Computed values

Crystal; Space group; Case; Functional; Energy of hydrolysis to HF [eV per H₂O]
RbPbF3 (rubidium lead fluoride); R3c, no. 161; anion: F; r2SCAN meta-GGA; 0.89